Calculations on the neutral C vacancy (next to 5 Hf and 1 Zr) in tetragonal Hf$_{3}$Zr$_{2}$C$_{2}$N$_{3}$ (I4mm, #107) (50-atom cell) with r²SCAN yield an average outward displacement of the defect's nearest neighbors of 0.068 Å and a largest host-atom relaxation distance of 0.072 Å. Calculations on MnP-type vanadium monosulfide with SCAN yield an electronic density of states near the Fermi level (within about 0.4 eV) of 0.820 states/eV per atom.